Calculated properties

r2SCAN+rVV10 run on amorphous Y2O3, reaction Y-O + NH3 → Y-NH2 + H-O of one molecule with one Y-O bond, at one 2.16 Å bond picked as typical, with the attacked Y bonded to 6 O, and the leaving O to 4 Y at angles of 87°, 100° and 105° to the bond, with the molecule beside it, before it reacts (remark: a learned potential made the glass; other bonds change too) finished: net charge on the attacked Y by Bader partitioning = 2.18 e, Bader charge q(O) of the leaving atom = -1.45 e, Bader effective charge of the N atom originating from the molecule = -1.46 e, net Bader charge on the transferring H = 0.46 e